[rev-vdW-DF2] Hf(HI)N adsorbed on Hf/N-terminated HfN(100) (remark: the program warned about an electronic state; some starts fell apart, so it may be short-lived): minimum bond length from adsorbed-species hafnium to surface nitrogen = 2.13 Å, nearest-neighbour distance from adsorbate Hf to surface Hf = 2.99 Å, minimum bond length from adsorbed-species nitrogen to surface hafnium = 1.99 Å, Hf–I bond length in the adsorbate = 2.92 Å, I–H bond length in the adsorbate = 1.82 Å, Hf–N bond length in the adsorbate = 1.88 Å
[rev-vdW-DF2] Hf(OiPr)4 adsorbed on TiN(111), with a full layer of NH in the places of the next N, adsorbed without dissociation, 0.68/nm² (remark: an idealized termination): min. d(Hf–N), adsorbate Hf to surface N = 2.39 Å